{"compound": "PbCu2HgTeSe3", "space_group": "Cm, monoclinic", "method": "r²SCAN+rVV10", "crystal density [g/cc]": 7.07, "formation energy with respect to competing phases [meV per atom]": 92, "cohesive energy [eV per atom]": 3.05, "density of states at the Fermi level [per eV per atom]": 0.23}
{"compound": "Al32N", "space_group": "P-43m, cubic", "system": "spin-restricted", "method": "r2SCAN", "crystal density [g/cc]": 2.81, "cohesive energy [eV per atom]": 3.66, "density of states at the Fermi level [per eV per atom]": 0.333}
{"compound": "Cu2AgSn", "space_group": "Fm-3m, cubic", "method": "r2SCAN", "crystal density [g/cc]": 9.39, "formation energy with respect to competing phases [meV per atom]": 100, "cohesive energy [eV per atom]": 3.38, "density of states at the Fermi level [per eV per atom]": 0.21}
{"compound": "Pd8Sn2As", "space_group": "P4/mmm", "method": "LDA", "crystal density [g/cc]": 11.42, "formation energy with respect to competing phases [meV per atom]": -7, "density of states at the Fermi level [per eV per atom]": 0.42}
{"compound": "Cd4TeS3", "space_group": "I-42m, tetragonal", "method": "r²SCAN+rVV10", "crystal density [g/cc]": 5.15, "formation energy with respect to competing phases [meV per atom]": 23, "cohesive energy [eV per atom]": 2.83}
{"compound": "Mg2Sn3O8", "space_group": "P63mc, hexagonal", "method": "r²SCAN+rVV10", "crystal density [g/cc]": 5.68, "formation energy with respect to competing phases [meV per atom]": 70, "cohesive energy [eV per atom]": 5.05}
{"compound": "GdIrAl2", "space_group": "Cmcm", "method": "r2SCAN", "crystal density [g/cc]": 8.69, "formation energy with respect to competing phases [meV per atom]": 22, "cohesive energy [eV per atom]": 5.47, "density of states at the Fermi level [per eV per atom]": 0.44}
{"compound": "SrZrO3", "space_group": "Pnma, orthorhombic", "method": "r2SCAN", "crystal density [g/cc]": 5.42, "formation energy with respect to competing phases [meV per atom]": -38, "cohesive energy [eV per atom]": 6.79, "measured": "density = 5.45 g/cm³"}
{"compound": "TiRh2Cu", "space_group": "P4/mmm, tetragonal", "method": "r²SCAN+rVV10", "crystal density [g/cc]": 9.90, "formation energy with respect to competing phases [meV per atom]": 8, "cohesive energy [eV per atom]": 5.75, "density of states at the Fermi level [per eV per atom]": 0.93}
{"compound": "HoGeSi", "space_group": "Cmcm, orthorhombic", "method": "LDA", "crystal density [g/cc]": 7.70, "formation energy with respect to competing phases [meV per atom]": 40, "density of states at the Fermi level [per eV per atom]": 0.40}
{"compound": "YFeSi2", "space_group": "P21/m, monoclinic", "method": "r2SCAN", "crystal density [g/cc]": 5.12, "formation energy with respect to competing phases [meV per atom]": -14, "cohesive energy [eV per atom]": 5.16, "density of states at the Fermi level [per eV per atom]": 0.35}
{"compound": "fcc Al", "method": "r2SCAN", "crystal density [g/cc]": 2.82, "cohesive energy [eV per atom]": 3.59, "density of states at the Fermi level [per eV per atom]": 0.372, "measured": "density = 2707 kg/m³, or 2.707 g/cm³ (293 K, 99.5% pure), cohesive energy = 3.39 eV per atom (fcc)"}